Simulation summary

Task: estimate the vdW-DF-C09 result for CdZnTe2 [Cm].
Answer: V/N 30.8 Å^3/atom

Task: estimate the PBE0@PBE result for the LiAsSe2 (010) surface [Cc] (slab thickness = 10.8 Å).
Answer: ionization potential 5.91 eV

Q: What does GFN1-xTB (tight binding) give for the neutral S vacancy (V_S) (site 1 of 3) in ordered MoS0.75Se1.25 [P3m1] (36-atom supercell) (remark: doubtful: it relaxed to a cell whose proportions differ from the given one's by over 8%)?
A: The theoretical max. energy gap near E_F is 0.222 eV and the theoretical electronic gap between occupied and empty levels is 0.222 eV.

Task: estimate the SevenNet-0+D3(BJ) (machine-learned potential) result for MgSn3O4 [I4mm] (remark: without LO-TO splitting).
Answer: ω_max(Γ) 529 cm^-1

Q: What does optB88-vdW give for a neutral P interstitial in TaNbP2 [Imm2] (32-atom cell)?
A: The D(E) averaged from about 0.4 eV below to about 0.4 eV above E_F is 0.334 states/eV per atom.

Task: estimate the revPBE result for a two-dimensional crystal of ordered GeTe0.625Se0.375 (remark: doubtful: it includes the strain energy of another functional's geometry).
Answer: alloy formation energy referenced to the corresponding GeTe and GeSe sheets 5.330 meV per atom

Task: estimate the SCAN result for the (0001) surface of ScInO3 [R-3] (19.1 Å film) (remark: doubtful: it includes the strain energy of another functional's geometry).
Answer: surface energy 1.37 J/m2

Q: What does DFT (PBEsol) give for an O atom occupying a N lattice site (O_N) (next to 2 Nb and 4 Ti) in Ti4NbN5 [C2/m] (1 out of 15)?
A: The D(E) averaged from about 0.4 eV below to about 0.4 eV above E_F is 0.420 states/eV per atom.